DFT results

Q: What does DFT (LDA) give for tetragonal HfZrTiGeO8 (I-4) (remark: doubtful: the cell and its end members may not have kept one structure)?
A: The HfZrTi2O8–HfZrGe2O8 mixing energy (I-4 endmembers as reference) is -10.04 meV atom⁻¹.